Calculated properties

VNiGa2 [No. 123] / MACE-MPA-0 (machine-learned potential) / lowest optical phonon frequency at Γ (imaginary shown as negative): 108.0 1/cm
ZrTa3Ga2 [No. 42] / PET-OMAD-S (machine-learned potential) / lowest optical phonon frequency at Γ (imaginary shown as negative): 80.19 1/cm
LaAu4 [No. 139] / PET-OMat-S (machine-learned potential) / lowest optical phonon frequency at Γ (imaginary shown as negative): 20.60 1/cm
Ti2ZnO [No. 63] / GGA-PBEsol / lowest optical phonon frequency at Γ (imaginary shown as negative): 104.2 1/cm
Ag2SnTiS4 [No. 31] / GGA-PBEsol / lowest optical phonon frequency at Γ (imaginary shown as negative): 19.99 1/cm
TaNbC2 [P4/nmm] / GGA-PBEsol / lowest optical phonon frequency at Γ (imaginary shown as negative): 126.7 1/cm
Y4Pd2Ag [No. 166] / GGA-PBEsol / lowest optical phonon frequency at Γ (imaginary shown as negative): 72.02 1/cm
CsKCd2Sb2 [P-3m1] / GGA-PBEsol / lowest optical phonon frequency at Γ (imaginary shown as negative): 33.33 1/cm
TaNb7 [No. 139] / MACE-MPA-0 (machine-learned potential) / lowest optical phonon frequency at Γ (imaginary shown as negative): 97.21 1/cm
IrRhCoAl3 [No. 99] / GGA-PBEsol / lowest optical phonon frequency at Γ (imaginary shown as negative): 111.8 1/cm
LaRhNiSnAs [No. 129] / PET-OMat-S (machine-learned potential) / lowest optical phonon frequency at Γ (imaginary shown as negative): -42.00 1/cm
ZrSnSSe3 [No. 6] / SevenNet-0+D3(BJ) (machine-learned potential) / lowest optical phonon frequency at Γ (imaginary shown as negative): 38.57 1/cm
KTlCl2 [No. 225] / PET-OMat-S (machine-learned potential) / lowest optical phonon frequency at Γ (imaginary shown as negative): 45.04 1/cm
SrNiAs2 [No. 63] / MACE-MPA-0 (machine-learned potential) / lowest optical phonon frequency at Γ (imaginary shown as negative): 58.17 1/cm
FeCo5Pd2 [No. 156] / MACE-MPA-0 (machine-learned potential) / lowest optical phonon frequency at Γ (imaginary shown as negative): 41.30 1/cm
HT-TiPtGe [Pnma] / PET-MAD-S 1.6 (machine-learned potential) / lowest optical phonon frequency at Γ (imaginary shown as negative): 57.71 1/cm
ScSnO2 [No. 166] / GGA-PBEsol / lowest optical phonon frequency at Γ (imaginary shown as negative): 61.51 1/cm
MgZr3Pt2PdAl2 [No. 38] / GGA-PBEsol / lowest optical phonon frequency at Γ (imaginary shown as negative): 98.63 1/cm
Zr5Mo [P4/mmm] / MACE-MPA-0 (machine-learned potential) / lowest optical phonon frequency at Γ (imaginary shown as negative): 55.38 1/cm
BaVAs2O8 [C2/m] / GGA-PBEsol / lowest optical phonon frequency at Γ (imaginary shown as negative): 44.62 1/cm
Ir4CuGa3 [No. 139] / GGA-PBEsol / lowest optical phonon frequency at Γ (imaginary shown as negative): 87.53 1/cm
Nb4InC2Se [P-6m2] / GGA-PBEsol / lowest optical phonon frequency at Γ (imaginary shown as negative): 76.78 1/cm
SrAg2GaGe [I4mm] / GGA-PBEsol / lowest optical phonon frequency at Γ (imaginary shown as negative): 50.19 1/cm
Sr3Mg2Zn7 [No. 12] / GGA-PBEsol / lowest optical phonon frequency at Γ (imaginary shown as negative): 49.59 1/cm
La2AgCu [No. 123] / PET-OMAD-S (machine-learned potential) / lowest optical phonon frequency at Γ (imaginary shown as negative): 60.02 1/cm
Ta3Mo2 [No. 139] / PET-MAD-S 1.6 (machine-learned potential) / lowest optical phonon frequency at Γ (imaginary shown as negative): 82.49 1/cm
Mg2Zn3STe4 [No. 160] / GGA-PBEsol / lowest optical phonon frequency at Γ (imaginary shown as negative): 27.88 1/cm
Co5Ga4Al [No. 123] / PET-OMat-S (machine-learned potential) / lowest optical phonon frequency at Γ (imaginary shown as negative): 79.18 1/cm
Y3Pd2Ga3Ge [P-62m] / PET-OMat-S (machine-learned potential) / lowest optical phonon frequency at Γ (imaginary shown as negative): 62.06 1/cm
Li2RaSiS4 [No. 121] / GGA-PBEsol / lowest optical phonon frequency at Γ (imaginary shown as negative): 79.78 1/cm / mean high-frequency relative permittivity: 4.720 / n_avg (long-wavelength limit, mean over directions): 2.173 / optical anisotropy Δn (ne − no): 0.019
Y2NiZnO6 [No. 148] / GGA-PBEsol / lowest optical phonon frequency at Γ (imaginary shown as negative): 118.9 1/cm
Ta5W4Al [No. 123] / GGA-PBEsol / lowest optical phonon frequency at Γ (imaginary shown as negative): 48.69 1/cm